| Formula | System | Theory | Rh-N distance (new bond in the first product) [Å] | Rh-N Mayer bond order (new bond in the first product) | Hirshfeld charge on the Rh in the first product [e] |
|---|---|---|---|---|---|
| gas-phase ligand exchange Rh(acac)(cod) + SiH3N(CH3)2 → Rh(N(CH3)2)(cod) + SiH3OC(CH3)(CHC(CH3)(O)) | acac: acetylacetonate, cod: 1,5-cyclooctadiene | ωB97X-D3(BJ) | 1.93 | 0.72 | 0.35 |